Simulation summary

With DFT (PBEsol), we obtain for LiHg2AlSe4 [I-4] a volume of 25.5 Å³/atom.
Calculations on CoAgCu6 [P2/m, #10] with r2SCAN meta-GGA yield a computed band gap of 0.00 eV.
With DFT (PBEsol), we obtain for ScRh2Ga [Cmcm, #63] a bulk modulus of 165 GPa.
Calculations on NbIr2Al [Fm-3m] with r2SCAN meta-GGA yield a density of states within about 0.2 eV of the Fermi level of 1.347 states/eV per atom and a mean Fermi velocity of 2.395 10⁵ m/s.
With rev-vdW-DF2, we obtain for Hf2ZrSnS8 [P1, #1] (at 1.5 gigapascals) a volume of 21.6 Å³/atom.
With PBEsol+DMFT, we obtain for IrNi3Cu4 [Cmm2, #35] a largest lasting moment of a d shell in the paramagnet of 0.450 μB, a largest instantaneous moment of a d shell of 1.030 μB and a mass enhancement of the quasiparticles of 1.732.
With GFN1-xTB (tight binding), we obtain for hcp Ru [P6_3/mmc, #194] (+1.6% biaxial strain parallel to (0001), zero out-of-plane strain) an energy relative to the unstrained cell of 11.56 meV/atom and a mean in-plane stress, positive in tension of 7.326 GPa.
With SevenNet-l3i5 (machine-learned potential), we obtain for Cs3RbSe2 [P-4m2] a shear modulus (Hill average) of 4.83 GPa, a Young's modulus (Hill average) of 12.80 GPa, an elastic constant C11 of 18.31 GPa, an elastic constant C12 of 11.27 GPa, an elastic constant C13 of 6.96 GPa and an elastic constant C33 of 22.67 GPa.
Calculations on ZrHf2GeO8 [Cm, #8] with r2SCAN meta-GGA yield a density of 6.837 g/cm³, a mean distance to the nearest neighbour of 1.971 Å, a lattice constant a of 11.05 Å, a lattice constant b of 3.927 Å, a lattice constant c of 7.773 Å and a β of the conventional cell of 110.8 °.
Calculations on cubic perovskite BaNbO3 ((111) biaxial strain, ε = -0.5%) with rSCAN yield a computed band gap of 0.00 eV.
With DFT (PBEsol), we obtain for MgCd2Sn2Te5 [R-3m, #166] a density of states within about 0.2 eV of the Fermi level of 0.159 states/eV per atom, a shear modulus (Hill average) of 23.39 GPa, a Young's modulus (Hill average) of 60.87 GPa, an elastic constant C11 of 81.29 GPa, an elastic constant C12 of 32.88 GPa and an elastic constant C13 of 39.12 GPa.
Calculations on HfGeO4 [Cmmm] (-2.4% biaxial strain in the (100) plane) with MACE-MPA-0 (machine-learned potential) yield an energy relative to the unstrained cell of 19.80 meV/atom and a mean in-plane stress, positive in tension of -12.37 GPa.
With DFT (PBEsol), we obtain for Fr2TeCl6 [Fm-3m, #225] ((110) biaxial strain, ε = +2.4%) (remark: doubtful) a hole mass (harmonic mean over directions) of 2.306 m_e.
With LDA (VWN), we obtain for L21 TiCu2Al (same cell size and shape as TiIr2Al) a density of states within about 0.2 eV of the Fermi level of 0.457 states/eV per atom and a mean Fermi velocity of 4.674 10⁵ m/s.
Calculations on HfIrSi [P-62m, #189] with r2SCAN meta-GGA yield a computed band gap of 0.00 eV. In the lab, HfIrSi (C37 (Co2Si type), Pnma) shows a band gap of 0 eV (a metal, no gap).
With PET-MAD-S 1.6+D3(BJ) (machine-learned potential), we obtain for ordered BCl0.5Br2.5 [Pm, #6] a bulk modulus of 8 GPa.